{"formula": "clean W(110)", "case": "reaction C6H5S* + H2O → PhSH + OH* at a full inhibitor layer of benzenethiol (bound by PhSH → C6H5S* + ½ H2; 2.0 per nm²), in-plane cell area 1.48 nm²", "xc": "r2SCAN+rVV10", "H–S separation at the saddle point for the bond that forms [Å]": 1.53, "O–H separation at the saddle point for the bond that breaks [Å]": 1.37, "smallest of the 3 scissile sulfur–tungsten bond distances at the transition state [Å]": 2.62, "longest sulfur–tungsten distance in the transition state among the 3 such bonds broken in the reaction [Å]": 3.52, "smallest of the 10 scissile carbon–tungsten bond distances at the transition state [Å]": 2.21, "longest carbon–tungsten distance in the transition state among the 10 such bonds broken in the reaction [Å]": 3.10}